Calculations on a free-standing (101) slab of tetragonal (P42/nmc) HfO2 with 6 cation layers (indexed on a 3.6 × 3.6 × 5.2 Å cell, bare, doped with 1 N for O and 1 F for O per 45 Å² cell, dopants in the second cation layer) with r²SCAN on r²SCAN+rVV10 geometries (remark: not checked against measurements; includes the doped film's leaving its phase) yield a solution energy (taking up HF and NH3 and giving off H2O) of 0.736 eV per N and a change on doping in the vacuum-level step (face near the dopants minus far face) of -2.39 eV.